When Fe substituting for Pb in PbO2 (Pnma) (1 in 8) is calculated with DFT (r2SCAN), the lattice parameter a is 8.078 Å, the unit-cell edge length b is 3.495 Å, the cell parameter along the c axis is 5.616 Å, the doped-site bond distance d_avg, averaged over the 7 nearest neighbours is 2.057 Å and the ΔV/V (per-atom volumes) is -1.075 %.
When Sc5Se8 (C2/m, monoclinic) is calculated with DFT (r2SCAN), the lattice parameter a is 12.66 Å, the unit-cell edge length b is 7.723 Å and the cell parameter along the c axis is 9.092 Å.
We ran DFT (r2SCAN) on Zr3Ti2TaN6 (C2/m, monoclinic) and found that its lattice parameter a is 5.436 Å, its unit-cell edge length b is 9.419 Å and its cell parameter along the c axis is 5.443 Å.
We ran hybrid DFT (HSE06) on Te substituting for Br in BaHOBr (Pnma) (1 in 8) and found that its lattice parameter a is 7.573 Å, its unit-cell edge length b is 4.412 Å, its cell parameter along the c axis is 10.97 Å, its doped-site bond distance d_avg, averaged over the 2 nearest neighbours is 3.009 Å and its ΔV/V (per-atom volumes) is 2.141 %.
We ran DFT (r2SCAN) on a two-dimensional structure of InGa3Se3S and found that its lattice parameter a is 3.784 Å, its unit-cell edge length b is 6.565 Å and its thickness between the outermost atoms is 5.076 Å.
We ran DFT (r2SCAN) on Na substituting for V in alpha-Sr2VO4 (I4/mmm) (1 in 5) and found that its lattice parameter a is 3.872 Å, its cell parameter along the c axis is 12.57 Å, its doped-site bond distance d_avg, averaged over the 6 nearest neighbours is 2.151 Å and its ΔV/V (per-atom volumes) is 3.111 %.
We ran DFT (r2SCAN) on S substituting for N (next to 1 Al and 3 Ga) in GaAlN2 (R3m) (1 in 16) and found that its lattice parameter a is 3.174 Å, its cell parameter along the c axis is 31.25 Å, its doped-site bond distance d_avg, averaged over the 4 nearest neighbours is 2.254 Å and its ΔV/V (per-atom volumes) is 4.245 %.
We ran DFT (r2SCAN) on Zr at the Hf position (Zr_Hf) in HfNb4C3 (P63/mmc, hexagonal) (Zr doping level: 16.7%) and found that its lattice parameter a is 3.152 Å, its cell parameter along the c axis is 25.57 Å, its doped-site bond distance d_avg, averaged over the 12 nearest neighbours is 3.157 Å and its ΔV/V (per-atom volumes) is 0.125 %.
When Ru substituting for Fe (site 3 of 3) in Fe3Co3Ni4 (P3m1) (16.7% Ru) is calculated with DFT-PBEsol, the lattice parameter a is 2.483 Å, the cell parameter along the c axis is 20.20 Å, the doped-site bond distance d_avg, averaged over the 12 nearest neighbours is 2.517 Å and the ΔV/V (per-atom volumes) is 1.829 %.
When Cu2SiTe3 (cubic or tetragonal) is measured, the density is 5.69 g/cm³ (X-ray density, X-ray diffraction). We ran DFT-PBEsol on Cu2SiTe3 (Fdd2, orthorhombic) and found that its lattice parameter a is 8.358 Å, its unit-cell edge length b is 24.99 Å, its cell parameter along the c axis is 11.71 Å, its mass per unit volume is 5.843 g/cm³, its mean nearest-neighbour distance is 2.529 Å and its shortest interatomic distance is 2.518 Å.
When Hf at the Pt position (Hf_Pt) (site 2 of 2) in VPt3Te8 (P-3m1, trigonal) (1/9 substitution) is calculated with rVV10, the lattice parameter a is 4.062 Å, the cell parameter along the c axis is 23.10 Å, the doped-site bond distance d_avg, averaged over the 6 nearest neighbours is 2.899 Å and the ΔV/V (per-atom volumes) is 2.339 %.
We ran DFT (r2SCAN) on Mo at the Ta position (Mo_Ta) in TiTaIr2 (P4/mmm, tetragonal) (1/8 substitution) and found that its lattice parameter a is 2.903 Å, its cell parameter along the c axis is 7.245 Å, its doped-site bond distance d_avg, averaged over the 12 nearest neighbours is 2.828 Å and its ΔV/V (per-atom volumes) is -0.391 %.